{"compound": "rhombohedral BiCa2Br", "space_group": "#166", "system": "uniaxial [0001] strain of +1%", "method": "DFT-r2SCAN", "remark": "without LO-TO splitting", "maximum zone-center phonon frequency (no LO-TO splitting) [cm⁻¹]": 201}
{"compound": "monoclinic BiAlO3", "space_group": "#12", "system": "+2% (001) biaxial strain", "method": "DFT-HSE06", "lowest ω_opt(Γ) (< 0 if imaginary) [cm⁻¹]": 66.51}